Computed values

| formula | case | functional | remark | magnetic moment of the Co solute [μ_B] |
|---|---|---|---|---|
| Co at the (112̄4)[11̄00] symmetric tilt grain boundary in hcp Ru | substitutional at Ru site, 3.1 solute atoms/nm² | r2SCAN | the functionals differ on the solute's moment | 1.64 |
| Co-decorated Σ5 (310)[001] symmetric tilt GB in face-centred cubic Cu | substitutional at Cu site, 2.47 solute atoms/nm² | PBEsol | - | 1.64 |